Simulation summary

Q: What does DFT-HSE06 give for vacancy-mediated O diffusion on the C sublattice in 4H-SiC (space group P6_3mc, no. 186) (q=+2)?
A: The energy barrier for migration within the (0 0 1) plane is 4.22 eV and the highest transition-state energy among solute hops is 2.40 eV.

Q: What does r2SCAN with HSE06 band edges give for a H interstitial defect (H_i) in NASICON-type NaHf2(AsO4)3?
A: The E_ZPL (hole capture, initial charge -1) is 3.12 eV, the reorganisation energy λ for hole capture by a centre of charge -1 is 1.55 eV, the average phonon energy for hole capture in charge state -1 is 59 meV, the lower-bound Huang-Rhys factor for capture of a hole by the defect with charge -1 is 26.3, the crossing-point barrier for nonradiative multiphonon hole capture by the center in charge state -1 is 0.39 eV and the PL peak position for radiative hole capture by the -1 charge state is 1.57 eV.